Simulation summary

[HSE06] tetragonal ordered AlSb₀.₅As₀.₅ (#115), substitutional Br impurity at the As site, ordered alloy: distance from the Br atom to its nearest neighbour, Al (charge +2) = 2.78 Å, displacement of the Br atom from the lattice site (charge +2) = 0.02 Å, distance from the Br atom to its nearest neighbour, Al (charge +1) = 2.76 Å, displacement of the Br atom from the lattice site (charge +1) = 0.02 Å